formula & symmetry & system & theory & remark & loss of lattice thermal conductivity (LTC) at 300 K [%] & defect contribution to the thermal resistivity at 300 K [m K/kW] \\
\hline
3C-silicon carbide & F$\bar{4}$3m, cubic & carbon-site manganese, defect charge +2, 2S = 3, off-center Mn (vacancy-interstitial-like geometry), n$_{def}$ = 1×10²⁰ cm⁻³, phonon-carrier scattering not included & r²SCAN + T-matrix and Boltzmann transport & this method missed its lab check on dopants that give free carriers; the defect's scattering is probably a little low; leaves out scattering by the defect's spin or reorientation; may not be converged in the phonon mesh & 65 & 3.7 \\